DFT results

* N-incorporated SiO2 on Si(001), Si atom (bonded to 1 O at 1.63 Å, 1 F at 1.64 Å and 2 Si at 2.33 to 2.34 Å; bonded to the added F; 1.3 Å into the Si from the interface) at a regular Si-Si bond with added 2 F (charge 0; 1.3 Å into the Si from the interface) in a stack: HSE06 ΔSCF (remark: atoms' shifts narrowly missed their lab check; one small model of the interface; the frozen core made Si's shifts 12% too large in test molecules) Si 2p CLS vs. the same atom with the defect absent 1.04 eV
* diamond cubic silicon (Fd-3m), N_Si-N_i complex, charge 0, atom: Si with 4 Si at 2.32 to 2.36 Å, 3.2 Å from the defect: HSE06 ΔSCF on r2SCAN geometries (remark: such values missed their lab check; one k-point can split like atoms by about 0.3 eV; the frozen core may make Si's shifts 10 to 20% too large) Si 2p XPS chemical shift relative to the defect-free host -0.17 eV
* SiO2 on the {0001} faces of 4H-SiC (structural model 2), Si atom (bonded to 1 F at 1.59 Å and 3 C at 1.86 to 1.87 Å; bonded to the added F; 0.8 Å into the 4H-SiC from the interface at the Si face (0001) of 4H-SiC) at a Si dangling bond (backed by three C) with added F (charge 0; 0.1 Å into the 4H-SiC from the interface at the Si face (0001) of 4H-SiC) in a stack: PBEsol ΔSCF on HSE06 geometries (remark: atoms' shifts narrowly missed their lab check; one small model of the interface; the frozen core made Si's shifts 12% too large in test molecules) shift in the silicon 2p core-electron binding energy from its mean inside the pristine 4H-SiC 0.64 eV, initial-state Si 2p CLS vs. the mean line of the defect-free 4H-SiC interior 0.25 eV, Si 2p final-state shift with respect to the mean line in the interior of pristine 4H-SiC 0.39 eV
* SiO2 on Si0.75Ge0.25(110) strained to Si, Si atom (bonded to 3 O at 1.63 to 1.64 Å and 1 Si at 2.55 Å; 1.4 Å from the defect's centre; 4.5 Å into the amorphous SiO2 from the interface) at an O vacancy (charge 0; 5.5 Å into the amorphous SiO2 from the interface) in a stack: PBEsol ΔSCF on HSE06 geometries (remark: atoms' shifts narrowly missed their lab check; one small model of the interface; the frozen core made Si's shifts 12% too large in test molecules; includes this model's interface dipole) Si 2p XPS peak shift towards higher binding energy from the mean peak position inside defect-free Si0.75Ge0.25 3.11 eV, Si 2p binding energy shift due to initial-state effects, relative to the line averaged over the Si0.75Ge0.25 interior before the defect is introduced 1.40 eV, Si 2p core-level shift due to final-state screening, measured from the interior average of the Si0.75Ge0.25 with the defect absent 1.71 eV